DFT results

compound	case	method	remark	initial-state average ICOHP of the back bonds to Mo left unbroken, for surface O that gains 1 added H neighbors [eV]	post-modification mean ICOHP of surviving back bonds to Mo at surface O bonded to 1 added H [eV]
initially pristine α-MoO₃(010) with HBr adsorbed at 3.1 nm⁻²	1.29 nm^2 surface supercell	r²SCAN+rVV10	a rebuilt layer, which a real surface needn't reach; from a provisional projection; the slab may be too thin	-5.21	-4.66